Simulation summary

1. lone Os adatom at a B-type step edge on the Os(0001) surface: transition-state theory on PBEsol with r2SCAN+rVV10's prefactor (remark: the same calculation in r2SCAN+rVV10 missed its lab check on barriers; the prefactor is assumed, and may be tenfold off) frequency per pathway of exchange descent at the step edge at 25 °C 4.9e-05 s⁻¹, frequency per pathway of exchange descent at the step edge at 100 °C 0.12 s⁻¹, frequency per pathway of exchange descent at the step edge at 250 °C 900 s⁻¹, frequency per pathway of exchange descent at the step edge at 400 °C 130000 s⁻¹